First-principles data

crystal; case; theory; remark; binding energy (positive if bound) relative to interstitial F 5.2 Å into the amorphous HfO2, Fermi level at the VBM of amorphous HfO2 [eV]; energy to release F to an interstitial site 5.2 Å into amorphous HfO2, Fermi level at mid-gap of amorphous HfO2 [eV]
O vacancy with added F near the amorphous HfO2/amorphous Al2O3 interface; depth in a-HfO2 = 1.9 Å, relative to interface 1; r2SCAN; "one site in one model; the defect moves or rebonds away from this site; a lower structure may be missing; a nearby site is lower; a lower state of another sort isn't counted; not checked against measurements"; 0.16; 0.16